| crystal | space group | functional | remark | MgGe2–CdGe2 mixing energy (R-3m endmembers as reference) [meV per atom] |
|---|---|---|---|---|
| ordered Mg0.25Cd0.75Ge2 | R-3m | PBEsol+D3(BJ) | doubtful: it includes the strain energy of another functional's geometry | 8.837 |